Task: estimate the r2SCAN+rVV10 result for one zirconium atom on free-standing monolayer 1H-MoTe2 with one molybdenum vacancy (at its deepest site).
Answer: distance of the atom from the monolayer mid-plane 0.00 Å, q_Bader(Zr) 1.61 e, Zr magnetic moment (Hirshfeld) 0.13 μB, total magnetic moment 2 μB and r_min(Zr–Te) 2.84 Å

Q: What does r2SCAN+rVV10 give for single V atom on freestanding monolayer 1H-MoSe2 with one Mo and its six coordinating Se atoms removed (at the transition state for passing through) (remark: the top is a crossing of two electronic states)?
A: The distance of the atom from the monolayer mid-plane is 0.58 Å, the q_Bader(V) is 1.17 e, the r_min(V–Se) is 2.45 Å, the r_min(V–Mo) is 3.20 Å and the deformation energy, E_def, of the 2D sheet is 1.27 eV.

Q: What does r2SCAN+rVV10 give for one Cd atom on a free-standing 1H-MoSe2 monolayer with a top-bottom Se vacancy pair at the closest possible separation (at the transition state for passing through)?
A: The distance of the atom from the monolayer mid-plane is 0.00 Å, the q_Bader(Cd) is 0.04 e, the Cd magnetic moment (Hirshfeld) is 0.04 μB, the total magnetic moment is 0.0 μB, the r_min(Cd–Mo) is 2.61 Å and the deformation energy, E_def, of the 2D sheet is 3.79 eV.

Q: What does r2SCAN+rVV10 give for one Sc atom on suspended single-layer 1T-PtS2 with a closest-spaced pair of V_S, one per face (at the transition state for passing through)?
A: The distance of the atom from the monolayer mid-plane is 0.23 Å, the q_Bader(Sc) is 1.72 e, the Sc magnetic moment (Hirshfeld) is 0.02 μB, the total magnetic moment is 1 μB, the r_min(Sc–S) is 2.40 Å and the r_min(Sc–Pt) is 2.46 Å.

Task: estimate the r2SCAN+rVV10 result for one H atom on free-standing graphene with a divacancy whose 4 rim atoms are replaced by N and O in turn (where it lands).
Answer: guest–midplane distance 0.00 Å, q_Bader(H) 0.57 e, site-projected magnetic moment of H inside its PAW sphere 0.00 μB, minimum guest-to-sheet hydrogen–nitrogen distance r_min 1.02 Å, greatest distance by which a membrane atom is displaced 0.06 Å and total spin magnetic moment 0.00 μB